First-principles data

r²SCAN predicts that FeCoAl2 (Pmma) has a magnetic moment of 0.00 Bohr magnetons per atom.

r2SCAN+U+rVV10 gives Br6NaW (C2/c) a magnetic moment of 0.00 Bohr magnetons per atom.